Calculated properties

formula  case  theory  remark  relaxation energy (charge +3, from the geometry of charge +2) [eV]  Huang Rhys factor (charge +3, from the geometry of charge +2)  effective phonon energy (charge +3, along the +3/+2 configuration coordinate) [meV]  relaxation energy (charge +2, from the geometry of charge +3) [eV]  Huang Rhys factor (charge +2, from the geometry of charge +3)  effective phonon energy (charge +2, along the +3/+2 configuration coordinate) [meV]
monoclinic hafnium oxide  complex of Ti substituting for Hf and a N interstitial (Ti_Hf–N_i), spin magnetic moments of 0 and 1 μB in charge states +3 and +2, respectively, metastable in charge state +2  DD-r2SCAN  it has rearranged away from the named sites; such values missed their lab check  1.09  22  44  1.13  24  42